Simulation summary

Within PBEsol+D3(BJ), the (11-20) Al$_2$In$_3$P$_4$As surface (space group R3m, rhombohedral) (4.0 Å thin film) is found to have an ionization energy of 5.5 eV.

the (010) ZrHfO$_4$ surface (space group Pmmn, orthorhombic) (3.6 Å thin film) was studied in HSE06@PBE, where its ionization energy equals 7.3 eV.

The (11-20) surface of AlGa2As3 (space group P3m1) (8.0 Å film) was studied in PBEsol, where its ionization energy equals 5.1 eV.

The (010) surface of GaAl3As3Sb (space group Cm) (10.2 Å film) was studied in PBEsol, where its ionization energy equals 5.1 eV.

Within HSE06@PBE, the (100) ferroelectric orthorhombic ZrO$_2$ surface (7.8 Å thin film) is found to have an ionization energy of 8.6 eV.

Within LDA, an atomically thin sheet of HfS$_2$ is found to have an ionization energy of 6.5 eV.

Within PBEsol, the (100) TiGeO$_4$ surface (space group Imm2, orthorhombic) (7.4 Å thin film) is found to have an ionization energy of 8.0 eV.

Within PBE+D3(BJ), an atomically thin sheet of GaInS$_2$ (space group P-3m1, trigonal) (2-layer) is found to have an ionization energy of 6.3 eV.